DFT results

Within optB88-vdW, LiAgCdSiSe3Te (P1) is found to have a computed band-gap energy of 0.7 eV.